DFT results

| Crystal | Symmetry | Case | Method | Remark | Result | observed |
|---|---|---|---|---|---|---|
| Sn3Si2C | #119 | - | SevenNet-l3i5 (machine-learned potential) | without LO-TO splitting | highest-frequency Γ mode without LO–TO splitting 427 cm^-1 | - |
| theta-Al2O3 | - | +2% strain along [001], no Poisson relaxation | HSE06@PBE | - | computed E_g^dir 6.620 eV | unstrained Al2O3 (α (corundum), R-3c): band gap 9.0 eV (approximate value) |